First-principles data

We ran rev-vdW-DF2 on the reaction Ru(acac)2(CO)2* + H* → Ru(acac)(CO)2* + Hacac* on Ru(10-11) (Hacac: acetylacetone (enol), acac: acetylacetonate) (remark: this method missed its lab check; the path may rise further; the barrier may be far too high, as the path may not begin at the reactant's lowest pose; only an estimate, as no saddle converged) and found that its barrier height from the separately adsorbed reactants is 1.71 eV. We ran r2SCAN+rVV10//rev-vdW-DF2 on the reaction Ir(Me-amd)(CO)2* + O* → Ir(CO)2* + CH3NC(CH3)(O)NCH3* on Ir(111) precovered with 7.4 O per nm² (1.61 nm² cell, Me-amd: N,N'-dimethylacetamidinate) (remark: the same calculation in rev-vdW-DF2 missed its lab check on clean surfaces' barriers; the barrier may be too high, as the path starts above the reactants' lowest state; a lower path may have been missed; only an estimate, as no saddle converged) and found that its barrier height from the separately adsorbed reactants is 2.33 eV. We ran optB88-vdW//rev-vdW-DF2 on CH3NC(CH3)NCH* + O* → CH3NC(CH3)NC* + OH* on Co(0001) (remark: the same calculation in rev-vdW-DF2 missed its lab check) and found that its barrier height from the separately adsorbed reactants is 1.35 eV. We ran optB88-vdW//rev-vdW-DF2 on CH3C(O)O* + O* → CH2C(O)O* + OH* on Rh(100) (remark: the same calculation in rev-vdW-DF2 missed its lab check) and found that its barrier height from the separately adsorbed reactants is 1.02 eV.